DFT results

1. bare Co(0001) surface, C atom (bonded to 3 H and C; one of 2 alike) of intact adsorbed acetone, surface coverage 1.19 nm⁻²: r2SCAN ΔSCF on r2SCAN+rVV10 geometries C 1s binding energy (referenced to the Fermi level, calibrated to one measured line) 284.48 eV
2. α-cristobalite SiO2(101) with 4.9 single silanols per nm², reaction Ge-O-H* + ZrCl4 → Ge-O-ZrCl3* + HCl (next cycle's ligand exchange; following O-H* + GeCl4 → O-GeCl3* + HCl and then O-GeCl3* + H2O → O-GeCl2(OH)* + HCl and then O-GeCl2(OH)* + H2O → O-GeCl(OH)2* + HCl and then O-GeCl(OH)2* + H2O → O-Ge(OH)3* + HCl; the grafted Ge is bonded to one O of the surface), 1.63 nm² cell: r2SCAN+rVV10 (remark: charges from the smooth valence density) Bader charge on the reacting O atom in the transition state -1.27 e, Bader charge on the reacting H atom in the transition state 0.50 e, Bader charge on the reacting Zr atom in the transition state 2.49 e, Bader charge on the reacting Cl atom in the transition state -0.49 e